Cu4NiGe2S7 (C2): calculated and measured properties

### Density
| source | value | notes |
|---|---|---|
| r²SCAN | 4.49 g/cm³ | calculated |
| lab | 4.44 g/cm³ | monoclinic, calculated from X-ray cell |